First-principles data

Ga8In4AsPSb10 (space group Cm)
functional: PET-OMAD-S (machine-learned potential)
atomic volume: 29.3 A^3/atom

CrRu2ZnCd (space group Pmmn)
functional: PET-OMat-S (machine-learned potential)
atomic volume: 15.2 A^3/atom